With r2SCAN, we obtain for ordered In0.75Al0.25Sb [Cm] (+1% (010) biaxial strain) a strain energy per atom of 1.937 meV atom⁻¹ and a direction-averaged in-plane stress σip (positive for tension) of 0.905 GPa.

Calculations on Cs2Sn2Cl3Br3 [P4mm] (uniaxial [100] strain of -0.8%) with SevenNet-l3i5 (machine-learned potential) yield a strain energy per atom of 0.323 meV atom⁻¹ and a longitudinal stress in uniaxial tension (+) or compression (−) of -0.342 GPa.

Calculations on a 2D slab of ordered W0.5Mo0.5S2 (ΔL/L0 = +2% along the in-plane direction orthogonal to a shortest lattice vector, other dimensions clamped) with MACE-MPA-0 (machine-learned potential) yield a strain energy per atom of 5.329 meV atom⁻¹ and a σ2D (uniaxial, tensile positive) of 2.828 N/m.

Calculations on BaPbTi2O6 [Pmm2] ((010) in-plane biaxial strain of +1.6%, no out-of-plane cell relaxation) with PBEsol yield a strain energy per atom of 4.224 meV atom⁻¹ and a direction-averaged in-plane stress σip (positive for tension) of 3.619 GPa.

Calculations on Mg2GeSiN4 [Pc] (+2% uniaxial strain along [100], other dimensions held) with PET-OMAD-S (machine-learned potential) yield a strain energy per atom of 3.992 meV atom⁻¹ and a longitudinal stress in uniaxial tension (+) or compression (−) of 5.672 GPa.

With PET-MAD-S 1.6 (machine-learned potential), we obtain for Li4PbSe2I2 [P4/mmm] (uniaxial ε_[100] = +3.6%, ε⊥ = 0) a strain energy per atom of 4.532 meV atom⁻¹ and a longitudinal stress in uniaxial tension (+) or compression (−) of 1.425 GPa.

With PET-OMAD-S (machine-learned potential), we obtain for CdZn4SSe4 [R3m] (uniaxial [0001] strain of +1.5%) a strain energy per atom of 1.505 meV atom⁻¹ and a longitudinal stress in uniaxial tension (+) or compression (−) of 1.422 GPa.

Calculations on AuCuSn2 [C2/m] (uniaxial [001] strain of -2%) with PET-OMAD-S (machine-learned potential) yield a strain energy per atom of 2.936 meV atom⁻¹ and a longitudinal stress in uniaxial tension (+) or compression (−) of -2.463 GPa.

Calculations on TiNbN2 [C2/m] (uniaxial [100] strain of -1.6%) with PET-OMAD-S (machine-learned potential) yield a strain energy per atom of 2.542 meV atom⁻¹ and a longitudinal stress in uniaxial tension (+) or compression (−) of -5.035 GPa.

Calculations on Li2BeSiO4 [C2221] (-1% biaxial strain in the (001) plane) with SevenNet-0 (machine-learned potential) yield a strain energy per atom of 0.850 meV atom⁻¹ and a direction-averaged in-plane stress σip (positive for tension) of -1.458 GPa.

With HSE06, we obtain for CdP4 [P21/c] (uniaxial [001] strain of +2.25%) (remark: doubtful: it includes the strain energy of another functional's geometry) a strain energy per atom of 1.998 meV atom⁻¹.

With GFN1-xTB (tight binding), we obtain for GaN (shear strain of +5.4% between the [0001] and [11-20] directions) a strain energy per atom of 4.966 meV atom⁻¹ and a shear stress τ of 2.264 GPa.

Calculations on ordered Ta0.5Nb0.5C [R-3m] (uniaxial [11-20] strain of +2%) with PET-OMat-S (machine-learned potential) yield a strain energy per atom of 5.322 meV atom⁻¹ and a longitudinal stress in uniaxial tension (+) or compression (−) of 7.519 GPa.

Calculations on ordered Sn0.125Ge0.875 [Amm2] (uniaxial [100] strain of +1%) with PET-OMAD-S (machine-learned potential) yield a strain energy per atom of 0.674 meV atom⁻¹ and a longitudinal stress in uniaxial tension (+) or compression (−) of 0.877 GPa.

Calculations on ordered Hf0.875Zr0.125N [P-6m2] (+1% (10-10) biaxial strain) with MACE-MPA-0 (machine-learned potential) yield a strain energy per atom of 3.895 meV atom⁻¹ and a direction-averaged in-plane stress σip (positive for tension) of 5.206 GPa.

Calculations on Nb2AsP [Cc] (-0.8% biaxial strain in the (001) plane) with PBEsol yield a strain energy per atom of 2.457 meV atom⁻¹ and a direction-averaged in-plane stress σip (positive for tension) of -2.595 GPa.

With PBEsol, we obtain for AgIn [P-6m2] (+2% (11-20) biaxial strain) (remark: doubtful) a strain energy per atom of 1.038 meV atom⁻¹.

Calculations on a sheet of HfPtS4 (+1% biaxial strain in its plane) with PET-MAD-S 1.6 (machine-learned potential) yield a strain energy per atom of 1.730 meV atom⁻¹ and a mean in-plane stress (σxx + σyy)/2 (negative in compression) of 0.751 N/m.

Calculations on W3AlC2 [P63/mmc] (shear strain of +3.38% between the [11-20] and [0001] directions) with PET-OMAD-S (machine-learned potential) yield a strain energy per atom of 5.148 meV atom⁻¹ and a shear stress τ of 3.984 GPa.

Calculations on NbWMo2Se8 [Pmm2] (-1.6% (010) biaxial strain) with PBE+D3(BJ) yield a strain energy per atom of 7.479 meV atom⁻¹ and a direction-averaged in-plane stress σip (positive for tension) of -3.715 GPa.

With PET-OMat-S (machine-learned potential), we obtain for NbFeSb [F-43m] (+6.75% shear strain between [001] and [110]) a strain energy per atom of 16.66 meV atom⁻¹ and a shear stress τ of 4.498 GPa.

With EAM (force field), we obtain for Fe3Co2Ni7 [Pmm2] (+1.2% (001) biaxial strain) a strain energy per atom of 1.251 meV atom⁻¹ and a direction-averaged in-plane stress σip (positive for tension) of 1.437 GPa.

Calculations on ZnSnO3 [C2/m] (+3.6% uniaxial strain along [010], other dimensions held) with PBE (remark: doubtful: it includes the strain energy of another functional's geometry) yield a strain energy per atom of -9.992 meV atom⁻¹.

With LDA, we obtain for InSc2AlO6 [R3] (+1% (0001) biaxial strain) a strain energy per atom of 2.705 meV atom⁻¹ and a direction-averaged in-plane stress σip (positive for tension) of 4.010 GPa.

With r2SCAN, we obtain for Au5Sn [R32] (-0.8% (10-10) biaxial strain) (remark: doubtful) a strain energy per atom of 0.729 meV atom⁻¹.

With PBEsol, we obtain for ordered Ta0.5Nb0.5P [Pmm2] (uniaxial [010] strain of +1%) a strain energy per atom of 1.234 meV atom⁻¹ and a longitudinal stress in uniaxial tension (+) or compression (−) of 2.651 GPa.

With PBEsol, we obtain for Ag2Cu2Al [R3m] (uniaxial [0001] strain of +2.4%) a strain energy per atom of 3.260 meV atom⁻¹.

Calculations on ordered Mg0.5Zn0.5O [P3m1] (-1.5% (0001) biaxial strain) with HSE06 (remark: doubtful: it includes the strain energy of another functional's geometry) yield a strain energy per atom of -1.300 meV atom⁻¹.

With EAM (force field), we obtain for WCo3PtNi3 [P-4m2] (uniaxial [110] strain of -1%) a strain energy per atom of 0.354 meV atom⁻¹ and a longitudinal stress in uniaxial tension (+) or compression (−) of -0.946 GPa.

With rev-vdW-DF2, we obtain for orthorhombic SnSe [Pnma] (uniaxial [010] strain of +1.5%) a strain energy per atom of 0.738 meV atom⁻¹ and a longitudinal stress in uniaxial tension (+) or compression (−) of 0.669 GPa.

Calculations on Sn [Imma] (-4.5% biaxial strain in the (001) plane, other dimensions held) with PBE (remark: doubtful) yield a strain energy per atom of 52.46 meV atom⁻¹.

With GFN1-xTB (tight binding), we obtain for CoNi3Si8 [P4/mmm] (+2.25% shear strain between [110] and [001]) (remark: doubtful: it relaxed to a cell whose proportions differ from the given one's by over 8%) a strain energy per atom of 0.401 meV atom⁻¹ and a shear stress τ of 0.350 GPa.